{"compound": "a-HfO₂ with an OH site density of 6.7 sites/nm²", "system": "reaction C3H9Si* + H2O → C3H10OSi + H* at a full inhibitor layer of (diethylamino)trimethylsilane (bound by SiMe3(NEt2) + H* → SiC3H9* + C4H11N; 2.5 per nm²), 1.19 nm² slab cell, gas phase at 10 Pa", "method": "transition-state theory on r2SCAN+rVV10", "remark": "this method missed its lab check on layers' densities and losses; one patch of a glass that a learned potential made; the loss may only thin the layer; with estimated vibrations", "log10 of the net rate per site in s⁻¹, ignoring competing reactions (150 °C)": -13.7, "log10 of the net rate per site in s⁻¹, ignoring competing reactions (250 °C)": -11.0, "log10 of the net rate per site in s⁻¹, ignoring competing reactions (350 °C)": -9.1, "log10 of the net rate per site in s⁻¹, ignoring competing reactions (450 °C)": -7.7}
{"compound": "CH₂CNC(ads) → CH₂C(ads) + CN(ads) on mixed-terminated (Co/Si) CoSi(100)", "method": "harmonic transition-state theory on r2SCAN+rVV10//rev-vdW-DF2", "remark": "the same calculation in rev-vdW-DF2 missed its lab check on barriers; the slab's lower magnetic state isn't used", "log10 of the forward rate constant in s⁻¹ (200 °C)": 2.3, "log10 of the forward rate constant in s⁻¹ (300 °C)": 4.3, "log10 of the forward rate constant in s⁻¹ (400 °C)": 5.7, "log10 of the backward rate constant in s⁻¹ (300 °C, per site at unit coverages)": 6.6}
{"compound": "Ni + Y system (two neutral atoms in free space)", "system": "lowest state found, referenced to the free atoms", "method": "scalar-relativistic PBE0", "remark": "not checked against measurements", "interaction energy (0.25 Å apart) [eV]": 11056.2, "interaction energy (0.3 Å apart) [eV]": 7192.9, "interaction energy (0.35 Å apart) [eV]": 4785.0, "interaction energy (0.4 Å apart) [eV]": 3335.1, "interaction energy (0.45 Å apart) [eV]": 2385.7, "interaction energy (0.5 Å apart) [eV]": 1736.7}
{"compound": "reaction Ru(PF3)5(g) + 15/2 CH3OH(g) → Ru(s) + 15/2 CO(g) + 5 PH3(g) + 15 HF(g)", "method": "r2SCAN+rVV10//rev-vdW-DF2", "remark": "this method missed its lab check, putting depositions too far uphill", "electronic reaction energy [eV]": 23.94, "reaction free energy with each gas at 1 bar (200 °C) [eV]": 8.32, "reaction free energy with each gas at 1 bar (300 °C) [eV]": 5.56, "reaction free energy with each gas at 1 bar (400 °C) [eV]": 2.80}
{"compound": "AlHCl on Al/Ni-terminated NiAl(110)", "method": "rev-vdW-DF2", "shortest bond from adsorbate Al to surface Ni [Å]": 2.33, "shortest bond from adsorbate Al to surface Al [Å]": 2.81, "shortest bond from adsorbate H to surface Ni [Å]": 1.55, "Al-Cl bond length within the adsorbate [Å]": 2.10, "Al-H bond length within the adsorbate [Å]": 1.88}
{"compound": "w-AlN:In with In at 8.33% of cation sites", "system": "single-domain (0001) epitaxial film, -3% biaxial strain, alloy modeled by one Al₄₄In₄N₄₈ SQS", "method": "DFT-LDA", "remark": "not checked against measurements", "elastic constant C11 [GPa]": 427, "elastic constant C12 [GPa]": 184, "elastic constant C13 [GPa]": 119, "elastic constant C33 [GPa]": 448, "elastic constant C44 [GPa]": 94}
{"compound": "TaCl₅ on the silanol-free α-quartz SiO₂(0001) surface terminated by Si–O–Si bridges", "system": "not dissociated, surface concentration 0.70E14 cm-2", "method": "r2SCAN+rVV10", "shortest nonbonded distance from adsorbate Ta to surface O [Å]": 3.38, "largest change in Ta-Cl bond length on adsorption [Å]": -0.035}
{"compound": "Al + I system (two neutral atoms in free space)", "system": "lowest state found, referenced to the free atoms", "method": "scalar-relativistic CCSD(T)", "remark": "not checked against measurements", "interaction energy (0.25 Å apart) [eV]": 7380.5, "interaction energy (0.3 Å apart) [eV]": 4923.9, "interaction energy (0.35 Å apart) [eV]": 3419.8, "interaction energy (0.4 Å apart) [eV]": 2414.9, "interaction energy (0.45 Å apart) [eV]": 1749.7, "interaction energy (0.6 Å apart) [eV]": 773.9}
{"compound": "antipolar o-HfO₂ (Pbca) with Si substituted at 6.25% of the cation sites", "system": "coherent with the (111) plane of the polar phase at +2% biaxial strain, in its own most stable orientation, one SQS supercell (Hf₃₀Si₂O₆₄)", "method": "r2SCAN+rVV10", "remark": "not checked against measurements", "calculated band gap (counting any defect levels) [eV]": 4.38}
{"compound": "bare, unpassivated amorphous InGaZnO₄", "system": "surface Ga atom (bonded to 3 O, and to Cl of the adsorbate; 1.1 Å below the adsorbate-free surface's top heavy atom) beside reacted SiCl4 (split into Cl3Si (on O and Zn) and Cl (on Ga)), adsorbate coverage of 0.86 per nm²", "method": "r2SCAN on r2SCAN+rVV10 geometries", "remark": "one small patch, and a learned potential made the glass; other products may be lower", "Bader charge of Ga (ground state) [e]": 1.83, "Bader charge of Ga (with the core hole, counting its charge) [e]": 2.20}
{"compound": "adsorbed oxygen atom on freestanding single-layer WSe₂ (2H phase) under a biaxial tensile strain of 2%", "method": "r2SCAN+rVV10", "remark": "the same atoms are lower as another defect; not checked against measurements", "formation energy when neutral (from O2 gas) [eV]": 0.39}
{"compound": "self-trapped-hole peroxide state (q = +2) in a-In-Ga-Zn-O with In:Ga:Zn = 2:1:2", "system": "on atoms within a few Å of an O site at the top of the valence band, originally bonded to In at 2.06 Å, In at 2.08 Å, Zn at 2.09 Å, Zn at 2.20 Å", "method": "r2SCAN meta-GGA", "remark": "a learned potential made the glass; not checked against measurements, and a related check on crystals missed; a single hole may be bound too weakly; one site in one model; a lower form of another sort isn't counted; the holes would rather be in the valence band", "effective correlation energy U [eV]": 0.19}
{"compound": "sapphire (Al₂O₃)", "system": "Br(O) defect, spin-polarized, total moment 1 μB at charge state +2 and 0 μB at charge state +1, not the lowest-energy structure but a metastable one at charge state +1", "method": "r2SCAN meta-GGA", "remark": "one charge is never the lowest (negative U); such barriers missed their lab check, and real ones can be far lower", "classical capture barrier from the configuration-coordinate curves (hole capture at charge +1) [eV]": 0.05, "Marcus capture barrier (hole capture at charge +1) [eV]": 0.07}
{"compound": "near-interface O vacancy in a-Al₂O₃/β-Ga₂O₃(2̄01)", "system": "a-Al₂O₃ side, 2.6 Å from interface 2, site with 3 Al nearest neighbors", "method": "HSE06 hybrid DFT", "remark": "one site in one model; includes a wider rearrangement of the stack; not converged with the cell's size; a lower structure may be missing; this method missed its lab check", "transition level above valence band of β-Ga2O3 (+2/0) [eV]": 3.92, "transition level below conduction band of β-Ga2O3 (+2/0) [eV]": 0.27, "transition level above valence band of amorphous Al2O3 (+2/0) [eV]": 3.21, "transition level below conduction band of amorphous Al2O3 (+2/0) [eV]": 2.23}
{"compound": "amorphous In-Ga-Zn oxide (In:Ga:Zn = 1:1:2)", "system": "In atom (with a share of the trapped electrons; neighbours O at 2.14, 2.17, 2.34 and 2.45 Å; nearest metal Zn at 2.62 Å; 1.8 Å from the defect) at an O vacancy (charge 0; the missing O was bonded to 2 In and 2 Zn; nearest metals Zn at 1.7 Å, In at 1.8 Å, In at 2.5 Å, Zn at 2.6 Å and Zn at 3.5 Å)", "method": "r2SCAN meta-GGA", "remark": "such values missed their lab check, which had only other elements; a learned potential made the glass", "quadrupole coupling C_Q of ¹¹⁵In [MHz]": -349, "field-gradient asymmetry η": 0.73}
{"compound": "zirconium nitride ZrN", "space_group": "Fm3̄m", "system": "Co diffusion by exchange with a vacancy, substituting for Zr, as a complex with a vacant Zr site", "method": "r2SCAN meta-GGA", "Bader charge of Co (at the transition state) [e]": 0.67, "magnetic moment of Co (at the transition state) [μB]": 1.81, "relaxation volume (at the transition state) [Å³]": -0.2, "shortest Co-N distance (at the transition state) [Å]": 2.06}
{"compound": "w-GaN:Sc with Sc at 41.7% of cation sites", "system": "single-domain (0001) epitaxial film, -3% biaxial strain, alloy modeled by one Ga₂₈Sc₂₀N₄₈ SQS", "method": "DFT-LDA", "remark": "not checked against measurements", "elastic constant C11 [GPa]": 296, "elastic constant C12 [GPa]": 164, "elastic constant C13 [GPa]": 144, "elastic constant C33 [GPa]": 284, "elastic constant C44 [GPa]": 55}
{"compound": "polar Pca2₁ phase of HfO₂ with 6.25 cat.% Gd and 6.25 cat.% Nb", "system": "no applied stress, one SQS realization with cell contents Hf₂₈Gd₂Nb₂O₆₄", "method": "HSE06 hybrid DFT", "remark": "not checked against measurements", "Hill bulk modulus [GPa]": 207, "Hill shear modulus [GPa]": 111}
{"compound": "Au-Al compound AuAl₂", "space_group": "Fm3̄m", "system": "chlorine trapped by the gold vacancy, nearest neighbors of Cl: 8 Al", "method": "r2SCAN meta-GGA", "remark": "it has a very soft mode at the vacancy, so its vibrations are rough", "vibrational energy ħω of Cl in the fixed host (lowest of three modes) [meV]": 6, "vibrational energy ħω of Cl in the fixed host (middle of three modes) [meV]": 7, "vibrational energy ħω of Cl in the fixed host (highest of three modes) [meV]": 10}
{"compound": "bare C54-TiSi2(001)", "system": "reaction MoCl5 → MoCl4* + Cl* at a full inhibitor layer of acetylacetone (enol) (bound by Hacac → C5H7O2* + H*; 2.6 per nm²), 1.57 nm² cell", "method": "optB88-vdW//r2SCAN+rVV10", "remark": "not checked against measurements; an unconfirmed saddle; its electronic state is in doubt; the adsorbed precursor is ionized, so this holds only at about one per cell; the inhibitors move aside, over an unknown barrier; the slab has a lower form", "activation barrier (from the adsorbed state) [eV]": -0.07}
{"compound": "substitutional defect Pt_Mo in an unsupported 2H-MoS₂ sheet one monolayer thick", "method": "HSE06 hybrid DFT", "remark": "a hybrid suits the metal reservoir poorly; a lower bound, as the guest's own compounds aren't counted; not checked against measurements", "formation energy when neutral (Mo-rich, with Pt from fcc Pt) [eV]": 5.09, "formation energy when neutral (S-rich, with Pt from fcc Pt) [eV]": 2.17}
{"compound": "tetragonal Hf₀.₅Zr₀.₅O₂:Ce (P42/nmc, Ce at 6.25% of cations)", "system": "coherent with the (111) plane of the polar phase at 0% biaxial strain, in its own most stable orientation, one SQS supercell (Hf₁₅Zr₁₅Ce₂O₆₄)", "method": "r2SCAN+rVV10", "remark": "not checked against measurements", "shortest edge of the pseudocubic cell [Å]": 5.085, "middle edge of the pseudocubic cell [Å]": 5.091, "longest edge of the pseudocubic cell [Å]": 5.216}
{"compound": "gaseous MoHF5⁻", "system": "doublet, anion of: pentafluorohydridomolybdenum", "method": "ωB97X-D3(BJ)", "Mo-H distance [Å]": 1.699, "shortest Mo-F distance (center to ligand) [Å]": 1.853, "longest Mo-F distance (center to ligand) [Å]": 1.936, "smallest F-Mo-F angle [degrees]": 82, "largest F-Mo-F angle [degrees]": 171, "smallest F-Mo-H angle [degrees]": 76}
{"compound": "[NiCl₃(OH)(H₂O)]2- (solvent: water)", "system": "distorted trigonal bipyramidal, triplet", "method": "B3LYP-D4/C-PCM with no outer waters", "remark": "a species may have a lower form", "highest harmonic wavenumber [cm-1]": 3798}
{"compound": "the reactant complex of the gas-phase ligand exchange ScBr3 + Si2H6 → ScHBr2 + SiH3SiH2Br", "system": "singlet", "method": "r2SCAN-D4//ωB97X-D3(BJ)", "remark": "not checked against measurements", "enthalpy at 298 K relative to the separated reactants [kJ/mol]": -47.5}
{"compound": "a-In-Zn-O (cation ratio In:Zn = 1:2)", "system": "O atom (neighbours Zn at 1.91 Å (which has 4 O), Zn at 1.93 Å (4 O), In at 2.03 Å (4 O); 2.35 Å from the defect) at interstitial H (charge 0; as H on metal; nearest metals Zn at 1.8 Å, Zn at 1.8 Å, In at 3.0 Å, In at 3.1 Å and Zn at 3.2 Å)", "method": "HSE06 on r2SCAN geometries", "remark": "a learned potential made the glass; the structure isn't a minimum in HSE06; this form is never the stable one in HSE06", "isotropic ¹⁷O hyperfine coupling [MHz]": -54.0, "principal ¹⁷O hyperfine value (smallest in size) [MHz]": -33.4, "principal ¹⁷O hyperfine value (middle in size) [MHz]": -33.7, "principal ¹⁷O hyperfine value (largest in size) [MHz]": -95.0}
{"compound": "clean tungsten (110) surface", "system": "SiH3(NSi2H6) adsorbed, lateral cell area: 1.13 nm²", "method": "r2SCAN+rVV10", "molecular adsorption energy (negative if bound) [eV]": -6.92}
{"compound": "diamond cubic Si", "space_group": "Fd3̄m", "system": "Znᵢ defect, total magnetic moment 0 μB for q = +2 and 1 μB for q = +1", "method": "r2SCAN meta-GGA", "remark": "this method missed its lab check", "transition level above valence band (+2/+1) [eV]": 0.01, "transition level below conduction band (+2/+1) [eV]": 0.76}
{"compound": "AlH3(NMe3) adsorbed on Ir(111), with a quarter layer of O in fcc hollows (2×2)", "system": "not dissociated, surface concentration 0.98E14 cm-2", "method": "r2SCAN+rVV10", "remark": "at best metastable, as a reacted form is lower in r2SCAN+rVV10", "net Bader charge on the adsorbate [e]": 0.11, "work function change on adsorption [eV]": 0.67}
{"compound": "amorphous indium gallium zinc oxide with an atomic ratio of In:Ga:Zn = 5:1:3", "system": "Zn atom (bonded to 4 O; 3.83 Å from the defect) at an O vacancy (charge +2; the missing O was bonded to 2 In and 2 Zn; nearest metals Zn at 2.3 Å, In at 2.6 Å, Zn at 2.8 Å, In at 2.8 Å and Ga at 3.1 Å)", "method": "HSE06 on r2SCAN geometries", "remark": "such values missed their lab check; a learned potential made the glass; includes a lasting rearrangement of the glass", "quadrupole coupling C_Q of ⁶⁷Zn [MHz]": -31.0}
{"compound": "BH₃ adsorbate on Rh(111) precovered with acetylacetonate (acac) at an areal density of 1.9 nm⁻²", "system": "1.57 nm² cell, acac: acetylacetonate", "method": "rev-vdW-DF2", "net Bader charge on the adsorbate [e]": -0.12, "work function change on adsorption [eV]": -0.03, "highest harmonic wavenumber of the adsorbate [cm-1]": 1950}
{"compound": "BuSH adsorbed on β-Si3N4(0001) with 6.0 F and 6.0 NH per nm²", "system": "not dissociated, surface concentration 0.67E14 cm-2", "method": "r2SCAN+rVV10", "net Bader charge on the adsorbate [e]": 0.05, "vacuum level shift on adsorption [eV]": -0.36}